HSE predicts that a Ga vacancy with added 2 H near the interface of Al2SiO5 on GaN(0001) (3.5 Å into the GaN from interface 1, the Ga face, (0001), of GaN against Al2SiO5) (remark: one site in one model; not checked against measurements) has a binding energy (positive if bound) relative to 2 separate atoms of interstitial H 5.1 Å into the GaN (Fermi level at the CBM of GaN) of 6.61 eV.